Simulation summary

With DFT-r2SCAN, we obtain for an O atom (bonded to 2 In and 1 Zn; to 2 In and 2 Zn without the defect; 2.90 Å from the defect) at interstitial H (charge +1; as a hydroxyl; nearest metals In at 2.7 Å, Zn at 2.8 Å, In at 2.8 Å, In at 3.1 Å and In at 3.1 Å) in amorphous InGaZnO4 (cooled at 270 K/ps) (remark: not checked against measurements; a learned potential made the glass; includes a lasting rearrangement of the glass; without the cell's charged background, about 0.2 eV higher per unit of positive charge; with the core hole its sign may differ) an O 1s BE shift (initial state only) vs. mean O BE of the defect-free film of -0.14 eV and an initial-state O 1s core-level shift (CLS) from the same atom's binding energy in the pristine structure of -0.51 eV.